1. ordered In₀.₆₂₅Al₀.₁₂₅Ga₀.₂₅Te (C2, No. 5): r2SCAN average bond length from Ga to its 4 closest atoms 2.668 Å, average bond length from Al to its 4 closest atoms 2.981 Å
2. Al2 Ga1 In2 N6 Sc1 (Cm, No. 8): PBE average bond length from Ga to its 4 closest atoms 2.017 Å, average bond length from Al to its 4 closest atoms 1.935 Å
3. ordered In₀.₂₅Al₀.₂₅Ga₀.₅P₀.₂₅As₀.₇₅ (Pm, No. 6): PBEsol average bond length from Ga to its 4 closest atoms 2.444 Å, average bond length from Al to its 4 closest atoms 2.431 Å
4. Al3 Ga2 In1 P6 (Cm, No. 8): PBEsol average bond length from Ga to its 4 closest atoms 2.356 Å, average bond length from In to its 4 closest atoms 2.519 Å